Simulation summary

clean α-Al₂O₃(0001), reaction Al(CH3COO)3* + 3 H* (on O) → Al vacancy holding 3 H + Al(CH3COO)3(g) at a top Al atom (originally bonded to 3 O), surface unit cell of 1.37 nm² by rev-vdW-DF2//r2SCAN+rVV10 (remark: not checked against measurements; a state may be metastable) => desorption energy of the etch product 5.69 eV
α-AlF₃ (011̄2) surface with one additional AlF₃ unit on it, reaction Al(PMe3)* + 3 F* → AlF3(PMe3)(g) at the added Al atom (originally bonded to 5 F), surface unit cell of 1.92 nm² by ωB97M-V//r2SCAN+rVV10 (remark: not checked against measurements; a state may be metastable) => desorption energy of the etch product 2.70 eV